Computed values

According to PBEsol on HSE06 geometries, the point defect Sb_N in AlN (charge +2, spin 1, about Cs symmetry, nucleus: Sb with 4 Al at 2.44 to 2.56 Å, part of the defect and with the most spin) (remark: the isotropic part lacks core polarization; in a test radical the isotropic part was over 25% off the all-electron value) has an isotropic ¹²¹Sb hyperfine coupling constant of 156 MHz and a b(¹²¹Sb) (hyperfine convention A∥ = a + 2b) of -210 MHz.

At the r2SCAN on HSE06 geometries level, the point defect Sb_C in C in Fd-3m (charge 0, spin 1/2, about C3v symmetry, nucleus: Sb with 7 C at 1.87 to 2.58 Å, part of the defect and with the most spin) (remark: the cell is far too small for this state; the isotropic part lacks core polarization; in a test radical the isotropic part was over 25% off the all-electron value) shows an isotropic ¹²¹Sb hyperfine coupling constant of 72.2 MHz and a b(¹²¹Sb) (hyperfine convention A∥ = a + 2b) of 45.0 MHz.